1. S/Au(100) with 17.8 S atoms nm⁻² adsorbed on the originally clean surface, reaction H2S(g) → S(surface) + H2(g), A = 1.34 nm² per surface cell: RPBE//r2SCAN+rVV10 (remark: r2SCAN+rVV10 missed its lab check; a rebuilt layer, which a real surface needn't reach) mean reaction energy (from zero up to this coverage) 0.17 eV
2. O/InP(110) with 12.2 O atoms nm⁻² adsorbed on the originally clean surface, reaction 1/2 O2(g) → O(surface), A = 1.47 nm² per surface cell: r2SCAN+rVV10 (remark: this method missed its lab check on metals; a rebuilt layer, which a real surface needn't reach) mean reaction energy (from zero up to this coverage) -3.13 eV, mean reaction energy (from 8.2 per nm² up to this coverage) -3.19 eV
3. N/Ru(10-10) with 8.7 N atoms nm⁻² adsorbed on the originally clean surface, reaction NH3(g) → N(surface) + 3/2 H2(g), A = 0.92 nm² per surface cell: r2SCAN+rVV10 (remark: this method missed its lab check; r2SCAN+rVV10's magnetism here may be an artefact) mean reaction energy (from zero up to this coverage) 0.30 eV
4. initially clean Si(111)-(2×2) adatom–rest-atom surface after adsorption of 10.4 Br atoms per nm², reaction Br(g) → Br(surface), A = 1.53 nm² per surface cell: rev-vdW-DF2//r2SCAN+rVV10 (remark: r2SCAN+rVV10 missed its lab check on metals; a rebuilt layer, which a real surface needn't reach) mean reaction energy (from zero up to this coverage) -3.11 eV
5. (11-20) face of 4H-SiC, initially bare, after adsorbing 7.5 HBr per square nanometre, reaction HBr(g) → HBr(surface, split or whole), A = 1.07 nm² per surface cell: r2SCAN+rVV10 (remark: this method missed its lab check on metals) mean reaction energy (from zero up to this coverage) -3.35 eV, mean reaction energy (from 3.7 per nm² up to this coverage) -3.14 eV
6. Ge(111), with one H on each top Ge atom, after adsorbing 21.7 O per nm², reaction H2O(g) → O(surface) + H2(g), 1.25 nm² cell: HSE06//r2SCAN+rVV10 (remark: r2SCAN+rVV10 missed its lab check on metals; a rebuilt layer, which a real surface needn't reach) mean reaction energy (from zero up to this coverage) 0.13 eV
7. initially bare Ag(111), after adsorbing 10.4 H per nm², reaction 1/2 H2(g) → H(surface), 0.86 nm² cell: rev-vdW-DF2//r2SCAN+rVV10 (remark: r2SCAN+rVV10 missed its lab check) mean reaction energy (from zero up to this coverage) 0.19 eV, mean reaction energy (from 7.0 per nm² up to this coverage) 0.24 eV
8. restructured bare (0001) surface of β-Si3N4 following adsorption of 12.0 hydrogen atoms per square nanometer, reaction H(g) → H(surface), A = 1.50 nm² per surface cell: HSE06//r2SCAN+rVV10 (remark: not checked against measurements; a rebuilt layer, which a real surface needn't reach; its edge-sharing tetrahedra may be unusually reactive) mean reaction energy (from zero up to this coverage) -3.55 eV